{"compound": "Al₄Y₅", "space_group": "C2/m, #12", "system": "(001) surface plane, Y termination above Al and, on the other side, Al termination above Y", "method": "DFT-r2SCAN", "mean surface energy γ [J/m²]": 1.23, "isotropic part of the mean tensile surface stress [N/m]": 0.9}
{"compound": "Ag₃Mg₄", "space_group": "I4/mmm, #139", "system": "(101) surface plane, Ag termination above Ag and Mg and, on the other side, Ag termination above Mg", "method": "DFT-r2SCAN", "mean surface energy γ [J/m²]": 1.07, "isotropic part of the mean tensile surface stress [N/m]": 1.0}
{"compound": "Hf₅CN₄", "space_group": "R3̄m, #166", "system": "(101̄1) surface plane, Hf termination above N, Hf, N, Hf and C and, on the other side, N termination above Hf, N, Hf and C", "method": "DFT-r2SCAN", "mean surface energy γ [J/m²]": 2.59, "isotropic part of the mean tensile surface stress [N/m]": -0.4}
{"compound": "Sn₂Ni₂Sr", "space_group": "P4/nmm, #129", "system": "(001) surface plane, Sr termination above Sn and, on the other side, Ni termination above 2 Sn", "method": "DFT-r2SCAN", "mean surface energy γ [J/m²]": 1.08, "isotropic part of the mean tensile surface stress [N/m]": -0.1}
{"compound": "Sr2Rh4Sn3Sb", "space_group": "P-4m2", "system": "(101) surface, ending in RhSb over RhSn and, on the other side, ending in 2 Sr over RhSn", "method": "DFT-r2SCAN", "mean surface energy γ [J/m²]": 1.08, "isotropic part of the mean tensile surface stress [N/m]": 0.8}
{"compound": "CsCl-type AlPd", "system": "(100) surface plane, Pd termination above Al and, on the other side, Al termination above Pd", "method": "DFT-r2SCAN", "mean surface energy γ [J/m²]": 2.01, "isotropic part of the mean tensile surface stress [N/m]": 1.7}
{"compound": "Co2GeO4", "space_group": "R-3m", "system": "(01-12) surface, ending in Ge over Co2O4 and, on the other side, ending in Co2O4 over Ge", "method": "r²SCAN+U", "mean surface energy γ [J/m²]": 1.50, "energy separation of unfilled surface states below the conduction-band bottom [eV]": 1.67, "isotropic part of the mean tensile surface stress [N/m]": 2.4}
{"compound": "Rh₆La₂B", "space_group": "Fm3̄m, #225", "system": "(100) surface plane, La₂Rh₂ termination above Rh₄B and, on the other side, Rh₄B termination above La₂Rh₂", "method": "DFT-r2SCAN", "mean surface energy γ [J/m²]": 1.86, "isotropic part of the mean tensile surface stress [N/m]": 2.0}